DFT results

Formula & Symmetry & System & Theory & Remark & Result \\
\hline
amorphous Al2O3 on amorphous SiO2 & - & Si atom (bonded to 4 O at 1.56 to 1.79 Å; 2.8 Å from the defect's centre; 0.4 Å into the amorphous Al2O3 from the interface) at an O vacancy (charge +2; 0.6 Å into the amorphous Al2O3 from the interface) in a stack & PBEsol ΔSCF on HSE06 geometries & atoms' shifts narrowly missed their lab check; one small model of the interface; the frozen core made Si's shifts 12% too large in test molecules & Si 2p core-level shift (CLS) referenced to the same atom in the defect-free cell 2.07 eV; contribution of initial-state effects to the silicon 2p XPS shift compared with the same atom without the defect 2.12 eV; contribution of final-state screening to the silicon 2p XPS shift compared with the same atom without the defect -0.05 eV \\
an extra Ru atom in amorphous TiO2 & - & charge +4, mean over cells & DD-PBE0 on r²SCAN geometries & not checked against measurements; a learned potential made the glass; a lower path may be missing & activation barrier for moving 10 Å from the ground-state site 3.21 eV \\
bare cobalt(0001) versus amorphous SiO2, OH coverage 4.1 nm⁻² & - & initial uptake of MoOF4 with no inhibitor, precursor gas at 10 Pa & transition-state theory on r²SCAN+rVV10 (no better than guessing on published processes) & this method missed its lab check on sticking probabilities; first steps on ideal surfaces, not a film's selectivity; one patch of a glass that a learned potential made; the limits are for a further step that takes 1 s or no time; the slab has a lower form; this approach missed its lab check on selectivity; uptake on Co(0001) may be too high & lower bound on log10(r_uptake on Co(0001) / r_uptake on SiO2) at 400 °C -0.5; lower bound on log10(r_uptake on Co(0001) / r_uptake on SiO2) at 550 °C -2.7; upper limit of the log10 uptake-rate ratio Co(0001)/SiO2 at 400 °C 0.5; upper limit of the log10 uptake-rate ratio Co(0001)/SiO2 at 550 °C 1.1 \\
gas-phase dissociative ionization e⁻ + WF5(OtBu) → WF4(OtBu) + F⁺ + 2 e⁻ & - & - & ωB97M-V//ωB97X-D3(BJ) & not checked against measurements & thermodynamic threshold (T = 0 K) 22.36 eV \\
InGaZnO4 with an amorphous structure & - & O atom (neighbours Ga at 1.86 Å (which has 4 O), Ga at 1.88 Å (4 O), Zn at 1.98 Å (4 O); 2.56 Å from the defect) at interstitial H (charge -1; as H on metal; nearest metals Ga at 1.6 Å, Ga at 2.1 Å, Zn at 3.3 Å, In at 3.3 Å and Ga at 3.3 Å) & LAK ΔSCF on r²SCAN geometries & not checked against measurements; a learned potential made the glass; usually not the lowest form at this charge; without the cell's charged background, about 0.2 eV higher per unit of positive charge & O 1s chemical shift in binding energy, referenced to the average of all O sites in the defect-free film -0.24 eV \\
CH2CHCHCO(ads) → CHCHCHCO(ads) + H(ads) on the Ru(0001) surface & - & - & harmonic transition-state theory on rev-vdW-DF2 & this method missed its lab check on barriers & log10 of the forward rate coefficient in s⁻¹ at 200 °C 10.0; log10 of the forward rate coefficient in s⁻¹ at 300 °C 10.4; log10 of the forward rate coefficient in s⁻¹ at 400 °C 10.8; lg(k_rev/s⁻¹) at 300 °C, site-normalised, unit coverages 6.1; reactive sticking coefficient at 300 °C (log10) 0.0 \\
gaseous SiCl2BrI⁺ & - & doublet, cation of: bromodichloroiodosilane & ωB97X-D3(BJ) & - & Hirshfeld spin on Br 0.29; Hirshfeld spin on I 0.71 \\
bare W(110) & - & reaction [C2H3O2]* + Ta(NMe2)5 → NMe2* + [C2H3O2]Ta(NMe2)4* (Ta(NMe2)5 = pentakis(dimethylamido)tantalum) at a full inhibitor layer of acetic acid (bound by AcOH → C2H3O2* + ½ H2; 7.4 per nm²), 1.48 nm² cell, gas at 10 Pa & transition-state theory on optB88-vdW//r²SCAN+rVV10 & not checked against measurements; a surface atom is drawn up, over an unknown barrier; from a constrained structure, not a true saddle; with estimated vibrations & log10 of the rate constant from the adsorbed state in s⁻¹ at 250 °C -64.5 \\
amorphous SiO2 with 4.1 OH per 100 Å² of surface & - & reaction [C4H7O2]* + MoO2Cl2 → Cl* + [C4H7O2]MoO2Cl at a full inhibitor layer of butanoic acid (bound by nPrCOOH + OH* → C4H7O2* + H2O; 3.4 per nm²), less one molecule per cell,, 1.45 nm² surface unit cell, gas-phase pressure of 10 Pa & transition-state theory on rev-vdW-DF2//r²SCAN+rVV10 & not checked against measurements; from a constrained structure, not a true saddle; one patch of a glass that a learned potential made; the separated products may be too high; the slab has a lower form; with estimated vibrations & log10(net TOF / s⁻¹) at 250 °C, without competing reactions -9.1; log10(net TOF / s⁻¹) at 400 °C, without competing reactions -7.3; log10(net TOF / s⁻¹) at 550 °C, without competing reactions -6.1 \\
zinc-blende SiC & - & V_C, charge state +2, free-carrier scattering neglected, defect concentration 1 × 10²⁰ cm⁻³ & PBEsol (partly with r²SCAN force constants) + T-matrix and Boltzmann transport & the same calculation in r2SCAN missed its lab check on dopants that give free carriers; the defect's scattering is probably a little low; from a small supercell, whose images affect the defect strongly; a lower structure may have been missed; this charge state may not be the stable one & ⟨τph-def⁻¹⟩ at 2 THz 0.40 ns⁻¹; ⟨τph-def⁻¹⟩ at 3 THz 2.7 ns⁻¹; ⟨τph-def⁻¹⟩ at 4 THz 16 ns⁻¹; ⟨τph-def⁻¹⟩ at 6 THz 270 ns⁻¹; ⟨τph-def⁻¹⟩ at 8 THz 120 ns⁻¹; ⟨τph-def⁻¹⟩ at 12 THz 98 ns⁻¹ \\
the aqueous oxidation of the Si-Si bond of Si(OSiH3)2(SiH3)-SiH3 (a cluster model of silicon under its native oxide) by peracetic acid & - & 3 further explicit waters, etchant at 1 mol/L, multistep oxidation & LC-ωPBE-D3(BJ)/SMD//B3LYP-D4 & this method missed its lab check; the change with temperature is unreliable & log10 of the pseudo-first-order Eyring rate constant per bond in s⁻¹ at 80 °C and 1 mol/L etchant -4.7 \\
diamond cubic Si & Fd-3m & Co on Si's site, charge -1, spin 1, about Cs symmetry, nucleus: Si with 1 Co at 2.31 Å and 3 Si at 2.33 to 2.38 Å, 2.31 Å from the atom with the most spin, mean of 2 alike & DD-PBE0 on HSE06 geometries & the isotropic part lacks core polarization & ²⁹Si a_iso -3.19 MHz; axial spin-dipolar term b of the ²⁹Si A-tensor (A∥ = a_iso + 2b) -2.09 MHz \\